Simulation summary

r2SCAN+rVV10 gives Pd4SnTe5 [C2/m] a nearest neighbours (Pd–Te) of 2.65 Å and a nearest neighbours (Pd–Sn) of 2.71 Å.

r2SCAN predicts that Ba3MgTaNbO9 [P3m1] has a mean Bader charge (Ba) of 1.59 e, a mean Bader charge (Mg) of 1.77 e, a mean Bader charge (Ta) of 2.95 e, a mean Bader charge (Nb) of 2.81 e and a mean Bader charge (O) of -1.37 e.